DFT results

compound  space group  system  theory  result
Sc4Ti3ReN8  R-3m  -  DFT (r2SCAN)  ΔEf -1.80 eV/atom
Ta2Zr  No. 139  -  DFT (r2SCAN)  ΔEf 0.06 eV/atom
BaNi2P4(013)  No. 66  treated as non-magnetic  DFT (r2SCAN)  WF 3.78 eV
F20O4SiTe4  No. 82  scheme: MBD, parts: molecules  HSE06+TS (on r²SCAN+rVV10's structures)  lattice energy at the HSE06+TS level 68.5 kJ mol⁻¹